DFT results

ωB97X-D3(BJ) run on gaseous Sc(SH)⁺, doublet, cation of: (sulfanyl)scandium finished: interatomic distance d(Sc-S) = 2.326 Å